Simulation summary

Calculations on the first intermediate in the aqueous cleavage of the Si-O bond of Si(OH)2F-OH by HF2⁻ (3 further explicit waters, etchant at 1 mol/L, associative path; at this point: adduct) with ωB97M-V/SMD//B3LYP-D4 yield a Si(central)–O(leaving) Wiberg index of 0.67, an IAO atomic charge at the Si centre of 1.95 e and a leaving O atom charge (IAO) of -0.89 e. Calculations on the second intermediate in the aqueous cleavage of the Si-O bond of Si(OH)3-OSiH3 (a cluster model of SiO2) by water (helped by H3PO4) (3 further explicit waters, etchant at 1 mol/L, associative path; at this point: adduct) with ωB97M-V/SMD//B3LYP-D4 yield a Si(central)–O(leaving) Wiberg index of 0.50, an IAO atomic charge at the Si centre of 1.86 e and a leaving O atom charge (IAO) of -0.99 e. Calculations on the intermediate in the aqueous cleavage of the Si-O bond of Si(NHSiH3)2(OH)-OSiH3 (a cluster model of silicon oxynitride) by water (3 further explicit waters, in pure water, associative path; at this point: adduct) with ωB97M-V/SMD//B3LYP-D4 yield a Si(central)–O(leaving) Wiberg index of 0.50, an IAO atomic charge at the Si centre of 1.78 e and a leaving O atom charge (IAO) of -1.02 e. Calculations on TS2 for aqueous Si–O hydrolysis of SiF₃-OSi(OH)₃ (SiO₂ cluster model) by H2O (3 further explicit waters, in pure water, associative path; at this point: H transfer) with ωB97M-V/SMD//B3LYP-D4 yield a Si(central)–O(leaving) Wiberg index of 0.68, an IAO atomic charge at the Si centre of 2.03 e and a leaving O atom charge (IAO) of -1.03 e. Calculations on the Si(OH)F₂-OSiH₃ cluster model of SiO₂ at the second transition state of Si–O cleavage by F⁻(aq) (3 further explicit waters, etchant at 1 mol/L, associative path; at this point: Si-O forms) with ωB97M-V/SMD//B3LYP-D4 yield a Si(central)–O(leaving) Wiberg index of 0.64, an IAO atomic charge at the Si centre of 1.98 e, a leaving O atom charge (IAO) of -1.03 e and a Wiberg bond index of the forming Si–O bond of 0.09. Calculations on the second transition state in the aqueous cleavage of the Si-O bond of Si(CH3)(OH)2-OSiH3 (a cluster model of a low-k organosilicate) by HF with HCl (3 further explicit waters, etchant at 1 mol/L, its parts already together, associative path; at this point: H transfer) with ωB97M-V/SMD//B3LYP-D4 yield a Si(central)–O(leaving) Wiberg index of 0.43, an IAO atomic charge at the Si centre of 1.84 e and a leaving O atom charge (IAO) of -0.94 e. With ωB97M-V/SMD//B3LYP-D4, we obtain for the first transition state in the aqueous cleavage of the Si-O bond of Si(OCH2CH3)3-OCH2CH3 by acid hydrolysis with H3O⁺ (3 further explicit waters, etchant at 1 mol/L, associative path; at this point: Si-O forms and H transfer) a Si(central)–O(leaving) Wiberg index of 0.49, an IAO atomic charge at the Si centre of 1.87 e, a leaving O atom charge (IAO) of -0.57 e and a Wiberg bond index of the forming Si–O bond of 0.21. With ωB97M-V/SMD//B3LYP-D4, we obtain for the second TS of aqueous Si–O bond scission by the H₃PO₄/H₃O⁺ pair in Si(OSiH₃)(OH)₂-OSiH₃ (a molecular model of SiO₂) (3 further explicit waters, etchant at 1 mol/L, its parts already together, associative path; at this point: H transfer) a Si(central)–O(leaving) Wiberg index of 0.46, an IAO atomic charge at the Si centre of 1.88 e and a leaving O atom charge (IAO) of -0.91 e. With ωB97M-V/SMD//B3LYP-D4, we obtain for the intermediate in the aqueous cleavage of the Si-O bond of Si(CH3)2(OH)-OSi(OH)3 (a cluster model of a low-k organosilicate) by OH⁻ (3 further explicit waters, etchant at 1 mol/L, associative path; at this point: adduct) a Si(central)–O(leaving) Wiberg index of 0.66, an IAO atomic charge at the Si centre of 1.67 e and a leaving O atom charge (IAO) of -1.01 e. Calculations on the intermediate (INT) along the aqueous-phase pathway for Si–O bond breaking by the OH⁻ anion in the Si(OSiH₃)₂(OH)-OSiH₃ cluster model of SiO₂ (3 further explicit waters, etchant at 1 mol/L, associative path; at this point: adduct) with ωB97M-V/SMD//B3LYP-D4 yield a Si(central)–O(leaving) Wiberg index of 0.52, an IAO atomic charge at the Si centre of 1.84 e and a leaving O atom charge (IAO) of -1.02 e. Calculations on the intermediate in the aqueous cleavage of the Si-O bond of SiF2-O in the ring SiF2O(SiH2O)4 (a cluster model of SiO2) by OH⁻ (3 further explicit waters, etchant at 1 mol/L, associative path; at this point: adduct) with ωB97M-V/SMD//B3LYP-D4 yield a Si(central)–O(leaving) Wiberg index of 0.67, an IAO atomic charge at the Si centre of 1.94 e and a leaving O atom charge (IAO) of -1.01 e. With ωB97M-V/SMD//B3LYP-D4, we obtain for the first intermediate in the aqueous cleavage of the Si-O bond of SiF3-OB(OH)2 (a cluster model of borosilicate glass) by water (3 further explicit waters, in pure water, associative path; at this point: adduct) a Si(central)–O(leaving) Wiberg index of 0.69, an IAO atomic charge at the Si centre of 2.05 e and a leaving O atom charge (IAO) of -0.87 e. With ωB97M-V/SMD//B3LYP-D4, we obtain for the third transition state in the aqueous cleavage of the Si-O bond of Si(CH2SiH3)(OH)2-OSiH3 (a cluster model of a low-k film or a silane's monolayer) by HF (3 further explicit waters, etchant at 1 mol/L, associative path; at this point: Si-O breaks) a Si(central)–O(leaving) Wiberg index of 0.14, an IAO atomic charge at the Si centre of 1.87 e and a leaving O atom charge (IAO) of -0.89 e. With ωB97M-V/SMD//B3LYP-D4, we obtain for the third intermediate in the aqueous cleavage of the Si-O bond of Si(OH)F2-OSiH3 (a cluster model of SiO2) by water (3 further explicit waters, in pure water, associative path; at this point: adduct) a Si(central)–O(leaving) Wiberg index of 0.40, an IAO atomic charge at the Si centre of 1.98 e and a leaving O atom charge (IAO) of -0.86 e. Calculations on the third intermediate in the aqueous cleavage of the Si-O bond of Si(NH2)(OH)2-OSiH3 (a cluster model of silicon oxynitride) by water (helped by H3PO4) (3 further explicit waters, etchant at 1 mol/L, associative path; at this point: adduct) with ωB97M-V/SMD//B3LYP-D4 yield a Si(central)–O(leaving) Wiberg index of 0.42, an IAO atomic charge at the Si centre of 1.86 e and a leaving O atom charge (IAO) of -0.86 e. With ωB97M-V/SMD//B3LYP-D4, we obtain for the second intermediate in the aqueous cleavage of the Si-O bond of Si(OH)2(O⁻)-OSiH3 (a cluster model of SiO2 in an alkali) by acid hydrolysis with H3O⁺ (3 further explicit waters, etchant at 1 mol/L, associative path; at this point: adduct) a Si(central)–O(leaving) Wiberg index of 0.56, an IAO atomic charge at the Si centre of 1.86 e and a leaving O atom charge (IAO) of -1.04 e. With ωB97M-V/SMD//B3LYP-D4, we obtain for the second intermediate in the aqueous cleavage of the Si-O bond of SiF3-OGe(OH)3 (a cluster model of SiGe's oxide) by HF with H3O⁺ (3 further explicit waters, etchant at 1 mol/L, its parts already together, associative path; at this point: adduct) a Si(central)–O(leaving) Wiberg index of 0.50, an IAO atomic charge at the Si centre of 1.99 e and a leaving O atom charge (IAO) of -0.91 e. With ωB97M-V/SMD//B3LYP-D4, we obtain for the first intermediate in the aqueous cleavage of the Si-O bond of SiF-O at a corner of the cage Si4O6, whose other corners bear H (a cluster model of SiO2) by H3PO4 (3 further explicit waters, etchant at 1 mol/L, associative path; at this point: adduct) a Si(central)–O(leaving) Wiberg index of 0.51, an IAO atomic charge at the Si centre of 1.91 e and a leaving O atom charge (IAO) of -1.02 e. With ωB97M-V/SMD//B3LYP-D4, we obtain for the fourth transition state in the aqueous cleavage of the Si-O bond of SiF3-OSiH3 (a cluster model of SiO2) by HF2⁻ (3 further explicit waters, etchant at 1 mol/L, associative path; at this point: Si-O breaks) a Si(central)–O(leaving) Wiberg index of 0.04, an IAO atomic charge at the Si centre of 2.08 e and a leaving O atom charge (IAO) of -0.89 e. With ωB97M-V/SMD//B3LYP-D4, we obtain for the transition state in the aqueous cleavage of the Si-O bond of Si(CH3)2(OH)-OSi(OH)3 (a cluster model of a low-k organosilicate) by HF2⁻ (3 further explicit waters, etchant at 1 mol/L, direct path with no adduct; at this point: Si-F forms, Si-O breaks and H transfer) a Si(central)–O(leaving) Wiberg index of 0.56, an IAO atomic charge at the Si centre of 1.71 e, a leaving O atom charge (IAO) of -0.97 e and a Wiberg bond index of the forming Si–F bond of 0.16. Calculations on the second transition state in the aqueous cleavage of the Si-O bond of Si(OSiH3)3-OH (a cluster model of SiO2) by H2PO4⁻ (3 further explicit waters, etchant at 1 mol/L, associative path; at this point: Si-O breaks and H transfer) with ωB97M-V/SMD//B3LYP-D4 yield a Si(central)–O(leaving) Wiberg index of 0.45, an IAO atomic charge at the Si centre of 1.86 e and a leaving O atom charge (IAO) of -0.77 e. Calculations on the second transition state in the aqueous cleavage of the Si-O bond of SiF3-OB(OH)2 (a cluster model of borosilicate glass) by acid hydrolysis with H3O⁺ (3 further explicit waters, etchant at 1 mol/L, associative path; at this point: Si-O forms) with ωB97M-V/SMD//B3LYP-D4 yield a Si(central)–O(leaving) Wiberg index of 0.66, an IAO atomic charge at the Si centre of 2.05 e, a leaving O atom charge (IAO) of -0.87 e and a Wiberg bond index of the forming Si–O bond of 0.05. Calculations on Si(OH)₃-OGe(OH)₃ in an aqueous medium (bond at the dash intact, prior to any attack) with ωB97M-V/SMD//B3LYP-D4 yield a Si(central)–O(leaving) Wiberg index of 0.73, an IAO atomic charge at the Si centre of 1.96 e, a leaving O atom charge (IAO) of -0.99 e, a HOMO level of -11.468 eV and a LUMO energy level (E_LUMO, potentially a diffuse state) of 0.370 eV. Calculations on the third intermediate in the aqueous cleavage of the Si-O bond of Si(OH)3-OSiH3 (a cluster model of SiO2) by H2F3⁻ (3 further explicit waters, etchant at 1 mol/L, associative path; at this point: adduct) with ωB97M-V/SMD//B3LYP-D4 yield a Si(central)–O(leaving) Wiberg index of 0.38, an IAO atomic charge at the Si centre of 1.92 e, a leaving O atom charge (IAO) of -0.86 e and a WBI(Si–F, new bond) of 0.52. With ωB97M-V/SMD//B3LYP-D4, we obtain for the intermediate in the aqueous cleavage of the Si-O bond of Si(SiH3)3-OH (a cluster model of silicon) by HF (3 further explicit waters, etchant at 1 mol/L, associative path; at this point: adduct) a Si(central)–O(leaving) Wiberg index of 0.46, an IAO atomic charge at the Si centre of 0.60 e, a leaving O atom charge (IAO) of -0.85 e and a WBI(Si–F, new bond) of 0.36. With ωB97M-V/SMD//B3LYP-D4, we obtain for the fourth transition state in the aqueous cleavage of the Si-O bond of SiF3-OB(OH)2 (a cluster model of borosilicate glass) by water (helped by H3PO4) (3 further explicit waters, etchant at 1 mol/L, associative path; at this point: Si-O breaks) a Si(central)–O(leaving) Wiberg index of 0.24, an IAO atomic charge at the Si centre of 2.06 e and a leaving O atom charge (IAO) of -0.71 e. With ωB97M-V/SMD//B3LYP-D4, we obtain for the first intermediate in the aqueous cleavage of the Si-O bond of Si(OH)3-OSn(OH)3 (a cluster model of a silicate of Sn) by H3PO4 (3 further explicit waters, etchant at 1 mol/L, associative path; at this point: adduct) a Si(central)–O(leaving) Wiberg index of 0.73, an IAO atomic charge at the Si centre of 1.85 e and a leaving O atom charge (IAO) of -1.05 e. With ωB97M-V/SMD//B3LYP-D4, we obtain for the first intermediate in the aqueous cleavage of the Si-O bond of SiF3-OSO2OH (a cluster model of SiO2 in sulfuric acid) by HF2⁻ (3 further explicit waters, etchant at 1 mol/L, associative path; at this point: adduct) a Si(central)–O(leaving) Wiberg index of 0.62, an IAO atomic charge at the Si centre of 2.06 e and a leaving O atom charge (IAO) of -0.95 e. With ωB97M-V/SMD//B3LYP-D4, we obtain for the third intermediate in the aqueous cleavage of the Si-O bond of Si(OH)2F-OSiH3 (a cluster model of SiO2) by water (helped by NH4⁺) (3 further explicit waters, etchant at 1 mol/L, associative path; at this point: adduct) a Si(central)–O(leaving) Wiberg index of 0.40, an IAO atomic charge at the Si centre of 1.93 e and a leaving O atom charge (IAO) of -0.87 e. With ωB97M-V/SMD//B3LYP-D4, we obtain for the second intermediate in the aqueous cleavage of the Si-O bond of SiF3-OSi(OH)3 (a cluster model of SiO2) by F⁻ (3 further explicit waters, etchant at 1 mol/L, associative path; at this point: adduct) a Si(central)–O(leaving) Wiberg index of 0.57, an IAO atomic charge at the Si centre of 1.98 e and a leaving O atom charge (IAO) of -1.04 e. With ωB97M-V/SMD//B3LYP-D4, we obtain for TS2 for aqueous Si–O hydrolysis of Si(OH)₂F-OSiH₃ (SiO₂ cluster model) by H2O (3 further explicit waters, in pure water, associative path; at this point: H transfer) a Si(central)–O(leaving) Wiberg index of 0.64, an IAO atomic charge at the Si centre of 1.92 e and a leaving O atom charge (IAO) of -1.01 e. With ωB97M-V/SMD//B3LYP-D4, we obtain for the intermediate in the aqueous cleavage of the Si-O bond of Si(OSiH3)2(OH)-OSiH3 (a cluster model of SiO2) by H2SO4 (3 further explicit waters, etchant at 1 mol/L, its parts already together, associative path; at this point: adduct) a Si(central)–O(leaving) Wiberg index of 0.35, an IAO atomic charge at the Si centre of 1.87 e and a leaving O atom charge (IAO) of -0.82 e.